Calculated properties

We ran rev-vdW-DF2 on SiSbAsO$_7$ (space group P6$_3$) (at 10 GPa) and found that its m$_h$* (harmonic average over directions) is 1.738 mₑ.
When willemite-II silicon nitride (space group I-43d) is calculated with GFN1-xTB (tight binding) (remark: doubtful), the m$_h$* (harmonic average over directions) is 2.416 mₑ.
We ran DFT (PBE) on ScGaO$_3$ (space group R3c) (+0.8% uniaxial strain along [11-20]) (remark: doubtful) and found that its m$_h$* (harmonic average over directions) is 2.005 mₑ.
When lead metasilicate (space group Pm-3m) (-0.8% biaxial strain in the (111) plane) is calculated with PBE+SOC, the m$_h$* (harmonic average over directions) is 0.474 mₑ.